Calculated properties

Ge, complex formed by substitutional Al and substitutional S, at the measured lattice, charge 0, spin 1/2, about C3v symmetry, nucleus: Ge with 4 Ge at 2.45 to 2.46 Å, 9.78 Å from the atom with the most spin, mean of 3 alike / r2SCAN on HSE06 geometries (remark: the cell is far too small for this state; sensitive to the k-mesh; rough, as it's sensitive to the k-mesh; the isotropic part lacks core polarization) / isotropic ⁷³Ge hyperfine coupling a: -6.47 MHz / axial ⁷³Ge hyperfine coupling b (A∥ = a + 2b): -0.11 MHz